First-principles data

When AlH2(N(CH3)3)/Cu(111) is calculated with rev-vdW-DF2 (remark: some starts fell apart, so it may be short-lived), the shortest adsorbate-to-substrate Al–Cu bond distance is 2.47 Å, the shortest adsorbate-to-substrate H–Cu bond distance is 1.67 Å, the aluminum–nitrogen bond length in the adsorbate is 2.09 Å, the longest C-N bond length in the adsorbate is 1.49 Å and the longest Al-H bond length in the adsorbate is 1.76 Å.
When atomic Al adsorbed on Al-terminated θ-CuAl2(001) precovered with 10.9 O per nm² (1.46 nm² surface supercell) is calculated with rev-vdW-DF2 (remark: the surface itself rearranges; the layer has a lower arrangement that the search missed; may include a further rebuilding of the surface), the shortest adsorbate-to-substrate Al–Cu bond distance is 2.52 Å and the shortest Al(adsorbate)–Al(surface) bond length is 2.53 Å.